Within LAK on r2SCAN geometries, an O atom (bonded to 1 In and 2 Ga; 3.58 Å from the defect) at an O vacancy (charge 0; the missing O was bonded to 2 In and 1 Zn; nearest metals In at 1.6 Å, In at 1.7 Å, Zn at 2.2 Å, Ga at 3.2 Å and Zn at 3.3 Å) in low-density a-InGaZnO4 (ρ = 5.24 g/cm³) (remark: such values missed their lab check; a learned potential made the glass) is found to have a nuclear quadrupole coupling constant C_Q of ¹⁷O of 3.50 MHz.